The band of the bend of SiH bonded to three Si (2 modes per cell) at the reacting site after the step SiH2CH3* → SiH* + CH4(g) (at two bonded surface atoms (Si-SiH2CH3 and Si-H)) on H/Si(110) (H-capped everywhere but the reacting site) (cell area 1.3 nm²) was studied in DFT (PBEsol) (remark: not checked against measurements; the product may have lower forms), where its IR intensity per cell with the field normal to the surface equals 2.1 km/mol.

Within r2SCAN+rVV10, the band of the Hf-O stretch of OH bonded to Hf (one mode per cell) at the reacting site before the step O-H* + Hf(OMe)4 → O-Hf(OMe)3* + MeOH on hydroxylated monoclinic HfO2(-111), with 2.3 terminal OH and 2.3 bridging OH per nm² (1.3 nm² cell) (remark: not checked against measurements; less sure, as it couples to atoms that were held) is found to have an IR intensity per cell with the field normal to the surface of 26 km/mol.

The band of the symmetric C-H stretch of CH3 bonded to C (2 modes per cell) at the reacting site after the step O-H* + Hf(MeCp)2Me(OMe) → O-Hf(MeCp)2(OMe)* + CH4 on OH-terminated α-Al$_2$O$_3$(0001) with 15.3 bridging OH nm⁻² (cell area 1.4 nm²) was studied in rev-vdW-DF2 (remark: not checked against measurements; the product may have lower forms), where its IR intensity per cell with the field normal to the surface equals 0.8 km/mol.

The band of the bend of NH bonded to Hf and Si (one mode per cell) at the reacting site after the step N-H* + Hf(MeCp)2Me(OMe) → N-Hf(MeCp)2(OMe)* + CH4 on β-Si3N4(0001) with 6.0 NH2 and 6.0 NH per nm² (1.5 nm² cell) was studied in rev-vdW-DF2 (remark: not checked against measurements; the product may have lower forms), where its IR intensity per cell with the field normal to the surface equals 64 km/mol.

Within rev-vdW-DF2, the band of the skeletal bend at N bonded to two C and Hf (mixed with the skeletal bend at Hf bonded to Ge and three N; N-C stretch of CH3 bonded to N; the highest in wavenumber of 3 such; one mode per cell) at the reacting site after the step Ge-H* + Hf(NEtMe)4 → Ge-Hf(NEtMe)3* + HNEtMe on hydrogen-terminated germanium (100)-(2×1) with one hydrogen atom at each end of every dimer (cell area 1.3 nm²) (remark: not checked against measurements; the product may have lower forms) is found to have an IR intensity per cell with the field normal to the surface of 3.7 km/mol.

Within r2SCAN+rVV10, the band of the torsion of OH bonded to Ga (mixed with the Ga-O stretch of OH2 bonded to Ga; the 3rd highest in wavenumber of 4 such; 2 modes per cell) on GaN(0001) surface with 75% of the surface Ga sites terminated by OH and 25% by H$_2$O (cell area 1.0 nm²) (remark: not checked against measurements; the slab has an unscreened polarization field) is found to have an IR intensity per cell with the field normal to the surface of 2.9 km/mol.

The band of the rock of CH3 bonded to Si (the 2nd highest in wavenumber of 3 such; one mode per cell) at the reacting site before the step O-H* + O-SiMe2(NMe2)* → (O)2SiMe2* + HNMe2 (earlier: SiMe2(NMe2)2 binds at O-H and loses NMe2 as HNMe2) on a-SiO$_2$ surface at a coverage of 4.1 OH/nm² (cell area 1.5 nm²) was studied in DFT (PBEsol) (remark: not checked against measurements; one small patch, and a learned potential made the glass; rough, from few k-points), where its per-cell infrared absorption intensity summed over x and y in the surface plane equals 6.3 km/mol.

The band of the up-and-down vibration of H bonded to three Cu (one mode per cell) at the reacting site after the step aniline → NHPh* + H* (aniline dissociates at a bond to H) on bare Cu(111) (0.9 nm² cell) was studied in rev-vdW-DF2 (remark: not checked against measurements; the product may have lower forms), where its IR intensity per cell with the field normal to the surface equals 1.2 km/mol.

Within r2SCAN+rVV10, the band of the Si-H stretch of SiH bonded to Ge and two Si (mixed with the Si-H stretch of SiH bonded to two Ge and Si; one mode per cell) on H-terminated Si$_{0.5}$Ge$_{0.5}$(100)-(2×1) (one H per dimer atom) (cell area 1.2 nm²) (remark: not checked against measurements; this method's intensities are noisy on Si and Ge, and weak ones by twofold or more; one random arrangement of the alloy) is found to have an IR intensity per cell with the field normal to the surface of 3.8 km/mol.

The band of the umbrella of CH3 bonded to Si (3 modes per cell) at the reacting site after the step O-H* + SiMe3(NMe2) → O-SiMe3* + HNMe2 on hydroxylated ($\bar{1}$11) face of monoclinic-phase ZrO$_2$ with bridge-bonded OH at an areal density of 4.5 nm⁻² (cell area 1.3 nm²) was studied in r2SCAN+rVV10 (remark: not checked against measurements; the product may have lower forms), where its IR intensity per cell with the field normal to the surface equals 18 km/mol.

Within rev-vdW-DF2, the band of the antisymmetric C-H stretch of CH2 bonded to C and S (mixed with the antisymmetric C-H stretch of CH3 bonded to C; one mode per cell) at the reacting site after the step EtSH → SEt* + H* (EtSH dissociates at a bond to H) on bare Ru(0001) (1.0 nm² cell) (remark: not checked against measurements; the product may have lower forms) is found to have an IR intensity per cell with the field normal to the surface of 0.0 km/mol.